compound & space group & observed & theory & remark & result \\
\hline
FeRhTeO$_6$ & P4$_2$nm & - & r2SCAN+U and HSE06 & signs depend on the cell's orientation & piezoelectric strain tensor component d$_{15}$ 3.4 pC/N; piezoelectric strain tensor component d$_{31}$ 1.4 pC/N; piezoelectric strain tensor component d$_{33}$ -2.1 pC/N \\
Cd$_2$Zn$_2$TeSe$_3$ & C2 & - & r2SCAN+rVV10 and r2SCAN & signs depend on the cell's orientation & piezoelectric strain tensor component d$_{34}$ -3.2 pC/N; piezoelectric strain tensor component d$_{36}$ -2.5 pC/N \\
WMo$_3$S$_8$ & P$\bar{6}$m2 & - & r2SCAN+rVV10 and r2SCAN & signs depend on the cell's orientation & piezoelectric strain tensor component d$_{22}$ 0.2 pC/N \\
HfNb(PO$_4$)$_3$ & R3c & - & DFT (r2SCAN) & signs depend on the cell's orientation & piezoelectric strain tensor component d$_{15}$ -0.1 pC/N; piezoelectric strain tensor component d$_{22}$ 0.6 pC/N; piezoelectric strain tensor component d$_{31}$ 0.9 pC/N; piezoelectric strain tensor component d$_{33}$ -2.6 pC/N \\
Ni$_2$FeTaO$_6$ & R3 & - & r2SCAN+U and HSE06 & signs depend on the cell's orientation & piezoelectric strain tensor component d$_{11}$ 0.2 pC/N; piezoelectric strain tensor component d$_{14}$ 3.6 pC/N; piezoelectric strain tensor component d$_{15}$ 18.7 pC/N; piezoelectric strain tensor component d$_{22}$ 3.9 pC/N; piezoelectric strain tensor component d$_{31}$ 0.2 pC/N; piezoelectric strain tensor component d$_{33}$ 2.3 pC/N \\
TlSbP$_2$S$_6$ & P2$_1$ & - & r2SCAN+rVV10 and r2SCAN & signs depend on the cell's orientation & piezoelectric strain tensor component d$_{34}$ 5.3 pC/N; piezoelectric strain tensor component d$_{36}$ -5.3 pC/N \\
paratellurite (tellurium(IV) oxide) & - & piezoelectric coefficient d14 8.13 pC/N (paratellurite) & DFT (r2SCAN) & signs depend on the cell's orientation & piezoelectric strain tensor component d$_{14}$ 9.3 pC/N \\
Li3Nb4O12 & P1 & - & r2SCAN and HSE06 & signs depend on the cell's orientation & piezoelectric strain tensor component d$_{31}$ 1.1 pC/N; piezoelectric strain tensor component d$_{32}$ 1.8 pC/N; piezoelectric strain tensor component d$_{33}$ -9.3 pC/N; piezoelectric strain tensor component d$_{34}$ 0.2 pC/N; piezoelectric strain tensor component d$_{35}$ -5.6 pC/N; piezoelectric strain tensor component d$_{36}$ -5.0 pC/N \\